* HfSnSe4 (P-3m1), superlattice with a 2 + 2 repeat: rVV10 lattice thermal conductivity at 300 K, averaged over x, y and z 4.041 W/m·K, lattice thermal conductivity perpendicular to the c axis at 300 K 5.697 W/m·K, average lattice thermal conductivity of the isotopically pure crystal at 300 K 4.089 W/m·K
* Au3Cu (I4/mmm), +2.4% equibiaxial strain in (100), other strain components zero: PET-OMAD-S (machine-learned potential) strain energy 17.10 meV atom⁻¹, average in-plane stress (tensile positive) 6.845 GPa
* TlAlF4 (thallium tetrafluoroaluminate) (P4/mmm): HSE06 hybrid DFT formation energy per atom -3.12 eV/atom
* CsAgPo (P4/nmm): r2SCAN meta-GGA volume per atom 38.6 Å³/atom